1. Hf2TiN3 (Immm), -3% biaxial strain in the (010) plane: PBEsol distance from Ti to its farthest first-shell neighbor 2.232 Å, lattice strain perpendicular to the (010) planes 1.190 %
2. TiTaMo (Imma): PBEsol distance from Ti to its farthest first-shell neighbor 2.660 Å
3. ZrTiSiGe (Pmmm): r2SCAN distance from Ti to its farthest first-shell neighbor 3.042 Å
4. Pb2SnTiO6 (Amm2): PBEsol distance from Ti to its farthest first-shell neighbor 2.263 Å
5. Ti3W9Al4 (C2), +1.6% isotropic strain within the (001) plane: PBE distance from Ti to its farthest first-shell neighbor 3.204 Å, lattice strain perpendicular to the (001) planes -0.831 %
6. ordered Zr0.5Ti0.5Se2 (P2/m), -0.75% isotropic strain within the (100) plane: r2SCAN+D3(BJ) distance from Ti to its farthest first-shell neighbor 2.570 Å, lattice strain perpendicular to the (100) planes 0.402 %
7. TiPtS4 (P2/m), under 1.5 GPa pressure: PBE+D3(BJ) distance from Ti to its farthest first-shell neighbor 2.430 Å, (V − V0)/V0 -3.247 %
8. HfWTi2O8 (Pmm2), +0.75% isotropic strain within the (001) plane: PBEsol distance from Ti to its farthest first-shell neighbor 2.040 Å, lattice strain perpendicular to the (001) planes -1.258 %